{"formula": "monoclinic YInSc₈Ga₂N₁₂", "sg": "#12", "xc": "HSE03", "computed direct gap Eg,dir [eV]": 1.400}
{"formula": "cubic Sr₂TiSnO₆", "sg": "#225", "case": "(001) biaxial strain, ε = -2%", "xc": "DFT (r2SCAN)", "computed direct gap Eg,dir [eV]": 3.648}
{"formula": "MnSnO3", "sg": "R-3", "case": "on the lattice of MnGeO3", "xc": "DFT (PBEsol)", "remark": "doubtful: the gap is so narrow that the bands may be crossed or inverted", "computed direct gap Eg,dir [eV]": 0.065}
{"formula": "monoclinic InCu₇O₄", "sg": "#12", "case": "under biaxial strain of +2.25% in the (001) plane, other dimensions fixed", "xc": "DFT (r2SCAN)", "computed direct gap Eg,dir [eV]": 0.851}
{"formula": "monoclinic LaScSi₂O₇", "sg": "#5", "xc": "hybrid DFT (HSE06)", "computed direct gap Eg,dir [eV]": 6.713}
{"formula": "trigonal ordered W₀.₇₅Mo₀.₂₅S₀.₅Se₁.₅", "sg": "#156", "xc": "DFT (PBEsol)", "computed direct gap Eg,dir [eV]": 0.571}
{"formula": "rhombohedral Sc₂O₃", "sg": "#167", "case": "+2% axial strain in the [0001] direction", "xc": "hybrid DFT (HSE06)", "computed direct gap Eg,dir [eV]": 6.180, "expt.": "unstrained Sc2O3 (Ia-3): band gap = 6.0 eV (approximate)"}
{"formula": "orthorhombic ordered Sc₀.₅In₀.₅N", "sg": "#31", "case": "+2.4% axial strain in the [001] direction", "xc": "GW (G0W0@PBE)", "computed direct gap Eg,dir [eV]": 2.222}